- a free-standing (-111) film of 6 cation layers cut from monoclinic (P21/c) HfO2, 2×1 cell, bare: r2SCAN+rVV10 (remark: not checked against measurements) surface excess stress parallel to the cell edge of length 13.39 Å (positive values indicate tension) 3.92 N/m, in-plane surface stress normal to the 13.39 Å lattice vector (positive = tensile) 2.43 N/m, abs. shear surface stress (along the 13.39 Å cell axis) 0.11 N/m